Simulation summary

Within r2SCAN meta-GGA, alpha-rhodium sesquioxide is found to have an enthalpy of formation of -0.89 eV/atom. Experimentally, Rh2O3 (phase not stated) has a formation enthalpy of -91.5 kcal/mol (298 K). Within r2SCAN meta-GGA, the (101) surface of CuBe<sub>2</sub>GaSe<sub>4</sub> (I-42m, tetragonal) is found to have a surface energy σ of 0.58 J m-2.